Calculated properties

| compound | symmetry | case | method | remark | result |
|---|---|---|---|---|---|
| first intermediate in the aqueous cleavage of the Si-Si bond of SiH-Si at a corner of a ten-atom cage cut from silicon and capped with H, as on a (111) face (a cluster model of silicon) by water (helped by H3PO4) | - | 3 further explicit waters, etchant at 1 mol/L, associative path; at this point: adduct | B3LYP-D4/C-PCM | - | Si-Si bond distance (bond to the leaving group) 2.888 Å; length of the new Si-O bond 1.731 Å; angle θ between the newly formed bond and the bond to the leaving group (LG) 82 degrees |
| β-Si<sub>3</sub>N<sub>4</sub>(0001) functionalized with OH at 6.0/nm² and NH at 6.0/nm² | - | band of the rock of CH3 bonded to Si (mixed with the antisymmetric Si-C stretch of CH3 bonded to Si; the 2nd highest in wavenumber of 3 such; 2 modes per cell) at the reacting site after the step O-H* + SiMe3(NMe2) → O-SiMe3* + HNMe2, cell area 1.5 nm² | r2SCAN+rVV10 | such values missed their lab check in r2SCAN+rVV10; the product may have lower forms | mean harmonic wavenumber weighted by IR intensity 764 cm-1; harmonic frequency with H replaced by D 623 cm-1 |
| α-Al<sub>2</sub>O<sub>3</sub> | No. 167 | Al self-interstitial, charge -1, C1 symmetry, atom: the defect's Al, with 3 O and 2 Al as neighbours | RPBE at r2SCAN's lattice | the structure may be metastable in r2SCAN | Einstein frequency along the stiffest axis (all other atoms fixed) 527 cm-1 |
| H interstitial near the Al<sub>2</sub>O<sub>3</sub>–Si(001) interface | - | 6.3 Å into the amorphous Al2O3 from interface 1, the upper (001) face of Si against Al2O3, bonded to 1 O at charge +1, bonded to 2 Al at charge -1, Fermi level at the VBM of Si, against H2 molecules | HISS | one site in one model; its depth differs with its charge; not checked against measurements | formation energy of the -1 charge state 1.78 eV |
| Sn replacing In near the interface of an amorphous Al<sub>2</sub>O<sub>3</sub> layer on amorphous In<sub>3</sub>GaZn<sub>2</sub>O<sub>8</sub> | - | 0.0 Å into the amorphous Al2O3 from interface 1, at a site bonded to 5 O, Fermi level at the VBM of amorphous In3GaZn2O8, against grey Sn and tetragonal In | HSE | one site in one model; a hybrid's energy for a metal is a doubtful reference; not checked against measurements | formation energy of the +1 charge state -2.23 eV |
| non-crystalline In–Ga–Zn oxide with [In]:[Ga]:[Zn] = 3:1:1 | - | O atom (of a hydroxyl; neighbours In at 2.20 Å (which has 5 O), In at 2.22 Å (5 O), In at 2.40 Å (6 O); H at 1.003 Å; 1.0 Å from the defect) at interstitial H (charge +1; as a hydroxyl; nearest metals In at 2.6 Å, Ga at 2.7 Å, In at 2.7 Å, In at 2.8 Å and In at 2.8 Å) | LAK ΔSCF on r2SCAN geometries | a learned potential made the glass; without the cell's charged background, about 0.2 eV higher per unit of positive charge | XPS chemical shift ΔE<sub>b</sub> of the O 1s level relative to its mean in the defect-free film 1.11 eV |
| HCOOH(ads) on N(CH<sub>3</sub>)<sub>2</sub>-precovered Mo(110) with a N(CH<sub>3</sub>)<sub>2</sub> areal density of 4.5 × 10^14 cm⁻² | - | surface cell area 1.12 nm² | rev-vdW-DF2 | the layer rearranges into a higher form than its reference, and a lower one may exist | net adsorbate charge (Bader partitioning of the electron density) -0.99 e; adsorbate-induced work function change -0.16 eV; highest adsorbate normal-mode frequency (harmonic approximation) 3530 cm-1 |
| wurtzite ZnO:Sn with 4.17% cation-site substitution and 4.17% of cation sites vacant for charge compensation | - | zero stress, one Zn<sub>44</sub>Sn<sub>2</sub>O<sub>48</sub> SQS supercell, coherent switching path through the planar layered-hexagonal structure | r2SCAN+rVV10 | not checked against measurements | ferroelectric switching energy barrier 58.0 meV per formula unit; energy difference between the reversed and initial states at fixed dopant positions 4.7 meV per formula unit; P<sub>s</sub> along c (ΔP/2) 73.6 μC/cm2 |
| thermal atomic layer deposition of Pt on Pt(111) using Pt(CH3)3Cp followed by H<sub>2</sub> | - | doses: 10 Pa for 2 s then 100 Pa for 10 s, with 5 s purges | a mean-field microkinetic model on r2SCAN+rVV10//rev-vdW-DF2 (worse than guessing on published processes) | this model missed its lab check; the precursor already loosens a ligand as it lands; the model has no sink for the precursor's carbon, so any that stays limits growth; self-limited growth | net Pt loading per cycle at T = 300 °C 0.61 atoms/nm²; net Pt loading per cycle at T = 400 °C 2.2 atoms/nm² |
| La-doped antipolar orthorhombic Pbca ZrO<sub>2</sub> with 6.25% La on the cation sites and 1.56% charge-compensating O vacancies on the O sites | - | polar-phase (001) in-plane lattice, ε<sub>∥</sub> = -3%, this phase in its lowest-energy epitaxial orientation, single quasirandom Zr<sub>30</sub>La<sub>2</sub>O<sub>63</sub> supercell | r2SCAN+rVV10 | not checked against measurements | total energy difference with respect to the Pca2_1 ferroelectric film -71.5 meV per formula unit |
| bromellite (BeO) | - | Nb-on-Be substitution | r²SCAN | this charge state isn't settled | shortest Nb–O bond length, q = 0 2.01 Å; niobium displacement from the lattice site in the 0 charge state 0.27 Å |
| Re at the Cu(111)/TaN(0001) coincidence interface with N-terminated WC-type TaN | - | Γ = 1/0.66 atoms/nm², 4:3 interface supercell, twisted by 30°, TaN lattice strained -0.6% and -0.6% | GGA-PBEsol | the same calculation in r2SCAN missed its lab check; an idealized interface, with no sites tried inside the TaN; the fracture surfaces are metastable | Δ(2γ_int) per solute atom in the Rice-Wang model, solute on the TaN fracture surface (negative = embrittling) -0.36 eV |
| monoclinic HfO<sub>2</sub> | No. 14 | Zr-on-Hf substitution complexed with an O self-interstitial, charge +1, spin 1/2, about C1 symmetry, nucleus: O with 2 Hf at 2.06 to 2.13 Å, 1 Zr at 2.10 Å and 1 O at 2.20 Å, 2.2 Å from the atom with the most spin | HSE | this charge is never the stable one | ¹⁷O HFC principal value A<sub>ii</sub> (lowest in magnitude) -0.47 MHz; intermediate-magnitude principal value of the ¹⁷O hyperfine tensor -0.83 MHz; largest-magnitude principal value of the ¹⁷O hyperfine tensor -99.2 MHz; core-polarisation term of the isotropic ¹⁷O HFCC 28.0 MHz |
| TiO<sub>2</sub> | No. 136 | rutile-type, tension parallel to [110] (other stress components fully relaxed) | r²SCAN | past the first instability in r2SCAN | lateral strain normal to both the tensile axis and [001] at 13.8% elongation 1.5 %; lateral strain normal to both the tensile axis and [001] at 15% elongation 1.7 %; lateral strain normal to both the tensile axis and [001] at 17.5% elongation 2.0 %; lateral strain normal to both the tensile axis and [001] at 20% elongation 2.2 % |
| elementary step SiF<sub>2</sub>CH<sub>3</sub>* → SiFCH<sub>3</sub>* + F* at the Si/Ti-terminated (0001) surface of Ti<sub>5</sub>Si<sub>3</sub> | - | - | optB88-vdW//rev-vdW-DF2 | the same calculation in rev-vdW-DF2 missed its lab check; the program warned about an electronic state | activation barrier relative to the adsorbed reactant 1.16 eV |
| amorphous In-Ga-Zn oxide (In:Ga:Zn = 3:1:2) | - | O atom (bonded to 2 In and 2 Zn; 3.78 Å from the defect) at an O vacancy with one H 2.1 Å away (charge -1; as H on metal; the missing O was bonded to 3 In; the metals nearest to the vacant site are In at 1.8 Å, In at 2.1 Å, In at 2.5 Å, In at 3.7 Å and In at 3.7 Å) | HSE06 on r2SCAN geometries | such values missed their lab check; a learned potential made the glass; the structure isn't a minimum in HSE06; it may ionize in a larger cell; metals trap two of the electrons, and in HSE06 such forms are almost never as stable as charge +1 | C_Q(¹⁷O) 2.61 MHz |
| single Ga atom adsorbed on the pristine β-Mo<sub>2</sub>N(001) surface | - | - | transition-state theory on r2SCAN+rVV10 with rev-vdW-DF2's prefactor | this method missed its lab check on barriers; the slab's magnetism may be an artefact | hopping rate per path in the easiest direction at 25 °C 0.0054 s⁻¹; hopping rate per path in the easiest direction at 100 °C 5.6 s⁻¹; hopping rate per path in the easiest direction at 250 °C 15000 s⁻¹; hopping rate per path in the easiest direction at 400 °C 1.2e+06 s⁻¹ |
| reaction 2 Ni(dmap)2(g) + SiH2I2(g) → Ni2Si(s) + 2 Hdmap(g) + 2 CH3N(CH3)CH2C(CH3)O(g) + H2(g) + I2(g) | - | Hdmap: 1-dimethylamino-2-propanol, dmap: 1-dimethylamino-2-propoxide | r2SCAN+rVV10//rev-vdW-DF2 | this method missed its lab check, putting depositions too far uphill | reaction energy (electronic) 0.45 eV; free energy change of the reaction at 200 °C, 1 bar of each gas -2.59 eV; free energy change of the reaction at 300 °C, 1 bar of each gas -3.18 eV; free energy change of the reaction at 400 °C, 1 bar of each gas -3.76 eV |
| fluorine-passivated Si(100)-2×1 surface with one fluorine atom on each dimer atom | - | etch step (*O)(*Si)(*SiF)SiF + F2(g) → (*O)(*Si)SiF2 + *SiF2 (F2 breaking the Si-Si dimer bond; O inserted in one of its back bonds), 1.18 nm² surface cell | r2SCAN+rVV10 | - | change in outward dipole moment per cell after the reaction step and removal of any gaseous product, relative to the surface before the step 0.00 e Å |
| Ag_6 on single-layer MoSe<sub>2</sub> | - | most stable flat-lying geometry | r2SCAN+rVV10 | the flat form isn't level | r<sub>min</sub>(Ag-Ag) within the cluster 2.67 Å; shortest bond length to surface Se 2.67 Å; cluster charge by Bader (QTAIM) partitioning 0.26 e; net Hirshfeld spin moment of the cluster 0.0 Bohr magnetons; cluster/support interaction energy with the isolated cluster kept at its adsorbed geometry (positive for attraction) 2.25 eV |
| HCOOH* → COOH* + H* on Rh(111) precovered with 9.9 F/nm² | - | surface cell area 1.01 nm² | r2SCAN+rVV10//rev-vdW-DF2 | the same calculation in rev-vdW-DF2 missed its lab check on clean surfaces' barriers; the barrier may be too high, as the path starts above the reactants' lowest state; any barrier to entering the layer is left out; the slab's lower magnetic state isn't used | apparent activation energy relative to the gas-phase reactant -0.59 eV |
| layered hexagonal (held flat) BeO with Mg on 41.7% of the cation sites | - | stress-free, one quasi-random Be28Mg20O48 cell | HSE06 on r2SCAN+rVV10 geometries | not checked against measurements | valence band top measured from that of the wurtzite phase, using anion alignment 0.45 eV; lowest unoccupied level relative to that of the wurtzite phase, aligned at the anions -0.14 eV |
| reaction AlH2(N(CH3)2)* → AlH(N(CH3)2)* + H* on Al-terminated D023-ZrAl3(110) | - | - | rev-vdW-DF2 | this method puts whole depositions too far uphill | Δ<sub>r</sub>E for separately adsorbed species 0.12 eV |
| wurtzite AlN | No. 186 | N self-interstitial, charge 0, Cs symmetry, atom: the defect's N, with 1 N and 3 Al as neighbours | r²SCAN | - | Einstein frequency along the stiffest axis (all other atoms fixed) 890 cm-1; second-highest vibrational wavenumber from the single-atom partial Hessian (all other atoms frozen) 700 cm-1; lowest principal Einstein frequency of the atom with the rest of the lattice held fixed 436 cm-1 |
| step in which adsorbed Ni(CH<sub>2</sub>CHCH<sub>2</sub>) and adsorbed O react to give adsorbed Ni(CH<sub>2</sub>CHCH) and adsorbed OH on Ni(111) | - | - | RPBE//rev-vdW-DF2 | - | transition-state energy relative to the separately adsorbed reactants 1.72 eV |
| MoF<sub>5</sub>_ad on the Si termination of tetragonal MoSi<sub>2</sub>(112) already bearing Cl adatoms at an areal density of 6.5 nm⁻² | - | surface cell area 1.24 nm² | rev-vdW-DF2 | the surface itself rearranges; the layer rearranges into a higher form than its reference, and a lower one may exist; may include a further rebuilding of the surface | net adsorbate charge (Bader partitioning of the electron density) -0.70 e; adsorbate-induced work function change 0.18 eV; highest adsorbate normal-mode frequency (harmonic approximation) 686 cm-1 |
| 2H-MoS2 (P63/mmc) with Br on 2.08% of the S sites (7.7×10²⁰ cm⁻³) | - | bulk layered crystal, periodic array of neutral dopants, at the undoped r2SCAN+rVV10 lattice, site symmetry 3m, no spin-orbit coupling | HSE06 on r2SCAN+rVV10 geometries | not checked against measurements; another form is close in energy, and other methods may prefer it; its carriers are neither clearly free nor bound | energy shift upon doping of the lowest majority-spin level of the split conduction band minimum -0.501 eV; spectral weight (lowest level of the split CB edge, majority spin) 15 %; majority-spin energy shift due to doping of the second-lowest-lying level of the split conduction band bottom -0.056 eV; spectral weight of the second-lowest level into which the conduction band edge splits, majority spin 52 %; shift upon doping of the third-lowest split CB-edge level, spin-majority 0.022 eV; majority-spin weight of the third-lowest level split from the CBM 26 % |
| the reaction Hf(N(CH3)2)CpN* → Hf(N(CH3)2)(Cp)* + N* on Hf/N-terminated HfN(100) | - | - | optB88-vdW//rev-vdW-DF2 | this method puts whole depositions too far uphill | Δ<sub>r</sub>E for separately adsorbed species 2.22 eV |
| bare wurtzite ZnO(10-10) | - | reaction ZrCl4 → ZrCl3* + Cl* (dissociative adsorption), 1.34 nm² supercell | HSE06-D3(BJ)//r2SCAN+rVV10 | not checked against measurements | adsorption energy E<sub>ads</sub> of the reactant (negative = exothermic) -4.35 eV; final-state energy referenced to the separated reactants -4.01 eV |
| the first transition state in the aqueous cleavage of the Si-Ge bond of Si(GeH3)(SiH3)(OH)-GeH3 (a cluster model of SiGe) by F⁻ | - | 3 further explicit waters, etchant at 1 mol/L, associative path; at this point: Si-F forms | B3LYP-D4/C-PCM | the vibrations don't confirm a saddle | distance between the central Si and the leaving Ge 2.404 Å; unsigned wavenumber of the imaginary mode 18 cm-1; length of the partially formed Si-F bond 2.027 Å; angle between the incoming and leaving groups at the reaction center 84 degrees |
| diamond-cubic Ge | - | substitutional Hg dopant, q=0, S=1, approx. C3v, expt. lattice | DD-PBE0 on HSE06 geometries | the ground state is unsure; probably depends on the cell's size; sensitive to the k-mesh | N↑ − N↓ summed over all Ge atoms 1.84 electrons; N↑ − N↓ summed over all Hg atoms 0.16 electrons |
| a-ZrSiO<sub>4</sub> | - | reaction Si-O + NH3 → Si-NH2 + H-O of one molecule with one Si-O bond, single site picked for low TS energy, d(Si–O) = 1.67 Å, attacked Si coordination 4 O, leaving O coordination 1 Si + 2 Zr, angles to the bond at that O = 98°, 105° | r2SCAN on r2SCAN+rVV10 geometries | not checked against measurements; a learned potential made the glass; other bonds change too; the search is unsure in glasses with a metal | energy of the pre-reaction complex relative to the gas-phase molecule and the bare glass -0.80 eV |